DFT results

Q: What does DFT-PBE give for Ni3In2Sb2 (space group Cm)?
A: The density of states N(E) averaged over approximately EF ± 0.2 eV is 0.463 states/eV per atom.

Q: What does DFT (r2SCAN) give for SnMoSe4 (space group P-6m2)?
A: The density of states N(E) averaged over approximately EF ± 0.2 eV is 0.230 states/eV per atom.

Task: estimate the DFT (r2SCAN) result for ordered ZrSi0.5Ge0.5 (space group Pmn2_1) (-1% biaxial strain in the (001) plane).
Answer: density of states N(E) averaged over approximately EF ± 0.2 eV 0.227 states/eV per atom

Task: estimate the PBE+D4 result for AuO2 (space group Cmcm).
Answer: density of states N(E) averaged over approximately EF ± 0.2 eV 0.771 states/eV per atom

Task: estimate the SCAN result for LaNi2Si2 (space group I4/mmm).
Answer: density of states N(E) averaged over approximately EF ± 0.2 eV 0.737 states/eV per atom

Task: estimate the LAK result for ordered Ta0.5Nb0.5O2 (space group Cmmm).
Answer: density of states N(E) averaged over approximately EF ± 0.2 eV 0.440 states/eV per atom

Task: estimate the r²SCAN+D3(BJ) result for ordered Ga1.5Al0.5NAs (space group P3m1) (at 2.5 GPa).
Answer: density of states N(E) averaged over approximately EF ± 0.2 eV 0.119 states/eV per atom

Q: What does SCAN give for WMo2Pt6 (space group C2/m) (-0.8% uniaxial strain along [001])?
A: The density of states N(E) averaged over approximately EF ± 0.2 eV is 0.518 states/eV per atom.